First-principles data

Compound; Symmetry; Functional; ΔE_f [eV per atom]
ordered Hf0.25Zr1.75N2O; Imm2; DFT-HSE06; -2.27